Al3As2Bi (space group P3m1, No. 156), lattice parameters set to Al3As2Sb values by DFT-PBEsol (remark: doubtful: the gap is so narrow that the bands may be crossed or inverted) => computed Eg 0.03 eV
BaCdOSe (space group P63mc, No. 186) by SevenNet-0 (machine-learned potential) => mean atomic volume 26.5 Å^3/atom
La3Y3Hg3Mg2Al (space group Imm2, No. 44) by MACE-MPA-0 (machine-learned potential) => bulk modulus B 47 GPa
ZnTaPt2 (space group Pmm2, No. 25) by DFT-PBEsol => room-temperature resistivity 28.8 μΩ-cm
GaAlAsSb (space group P3m1, No. 156) by DFT-HSE06 => computed Eg 0.91 eV
MgCd (space group P4/mmm, No. 123) by AM05 => ρλ figure of merit for c-axis transport 7.930 10⁻¹⁶ Ω m²
Al5Ga (space group C2, No. 5) by PET-OMAD-S (machine-learned potential) => formation energy per atom 0.24 eV atom⁻¹
half-Heusler HfPtGe (space group F-43m, No. 216) by GLLB-SC => electron band mass 0.85 m_e
Sr2SeTe (space group R3m, No. 160) by HSE06+BSE => refractive index n at 589 nm with electron-hole interaction 2.356
NiAuIn (space group Imma, No. 74), [010] axis strained uniaxially by +3% by BLYP => near-Fermi-level density of states (DOS, window half-width ≈ 0.2 eV) 0.362 states/eV per atom, strain energy 3.016 meV per atom, σ (uniaxial, tension positive) 1.634 GPa
Ga2Al5As2Sb5 (space group R3m, No. 160), +2.4% axial strain along [0001] at fixed cross-section by DFT-HSE06 => mean NN distance 2.596 Å, minimum first-shell coordination distance d_min of Ga 2.508 Å, longest Ga bond length in the first coordination shell 2.690 Å
ε-molybdenum trioxide, [001] axis strained uniaxially by +1.5% by rVV10 => computed Eg 1.81 eV [experiment: unstrained MoO3 (Pnma): band gap 2.9 eV]